The reaction Si2Cl6 → SiCl3* + SiCl3* (dissociative adsorption; SiCl3 = trichlorosilyl) on bare GaAs(110) (1.35 nm² cell) was studied in r²SCAN+rVV10, where its zero-point correction to the reaction energy (from the separated reactants to the product) equals 0.01 eV.

Within r²SCAN+rVV10, zinc blende GaN with Mg on 25% of the cation sites and Sn on 25% of the cation sites (stress-free, one quasi-random Ga24Mg12Sn12N48 cell) is found to have a volume per cation site of 25.11 Å³.

Within HISS, Ag_In in InP (net spin 1 μB at charge -1 and 0 μB at charge -2) (remark: such values missed their lab check) is found to have a relaxation energy (charge -1, from the geometry of charge -2) of 0.15 eV, a Huang Rhys factor (charge -1, from the geometry of charge -2) of 10, an effective phonon energy (charge -1, along the -1/-2 configuration coordinate) of 13 meV, a relaxation energy (charge -2, from the geometry of charge -1) of 0.18 eV, a Huang Rhys factor (charge -2, from the geometry of charge -1) of 11 and an effective phonon energy (charge -2, along the -1/-2 configuration coordinate) of 15 meV.

Within r2SCAN meta-GGA, InAs in F-43m (in biaxial tension in (100), equal strains in the plane, free along its normal) is found to have a distance between the In-As neighbours that the load stretches most (at 21% biaxial strain) of 2.823 Å and a distance between the In-As neighbours that the load stretches most (at 22% biaxial strain) of 2.759 Å.

the decomposition of adsorbed BOC(CH3)(CHC(CH3)(O)) to adsorbed acetylacetonate and adsorbed atomic boron on the (100) surface of rhodium (acac: acetylacetonate) was studied in harmonic transition-state theory on optB88-vdW//rev-vdW-DF2 (remark: the same calculation in rev-vdW-DF2 missed its lab check on barriers), where its log10 of the forward rate constant in s⁻¹ (200 °C) equals 1.0, its log10 of the forward rate constant in s⁻¹ (300 °C) equals 3.1, its log10 of the forward rate constant in s⁻¹ (400 °C) equals 4.6 and its log10 of the backward rate constant in s⁻¹ (300 °C, per site at unit coverages) equals 5.1.

Within r²SCAN+rVV10//rev-vdW-DF2, the reaction Si2Cl6* → 2 SiCl3* on Si-terminated tetragonal MoSi2(112) precovered with 16.9 Si per nm² (1.24 nm² cell) (remark: the same calculation in rev-vdW-DF2 missed its lab check on clean surfaces' barriers; the layer has a lower arrangement that the search missed; the surface itself rearranges; counts from the reactant's rearranged layer; a lower path, on which other bonds change too, may exist; the clean surface's value is doubtful; DFT didn't follow the whole path) is found to have an energy of the transition state less that on the clean surface, both relative to the gas of 0.17 eV.

Within r²SCAN+rVV10, the band of the C-H stretch of CH bonded to two C and Hf (5 modes per cell) at the reacting site before the step O-H* + (O)2Hf(C5H5)(NMe2)* → (O)3Hf(C5H5)* + HNMe2 (earlier: HfCp(NMe2)3 binds at O-H and loses NMe2 as HNMe2, then the grafted group loses NMe2 as HNMe2 to another O-H) on amorphous SiO2 surface carrying 4.1 × 10¹⁴ OH/cm² (1.5 nm² cell) (remark: such values missed their lab check in r2SCAN+rVV10; one small patch, and a learned potential made the glass) is found to have a harmonic wavenumber (intensity-weighted mean) of 3219 cm-1, an anharmonic wavenumber (Morse estimate) of 3094 cm-1 and a harmonic wavenumber with D in place of H of 2387 cm-1.

Sn_Zr in ZrSi2 in Cmcm was studied in r2SCAN meta-GGA, where its Bader charge of Sn equals 0.43 e, its magnetic moment of Sn equals 0 μB, its relaxation volume equals 11.8 Å³ and its shortest Sn-Si distance equals 2.73 Å.